HSE12s predicts that Sc5Si3 [#193] has a density of states within about 0.4 eV of the Fermi level of 0.462 states/eV per atom.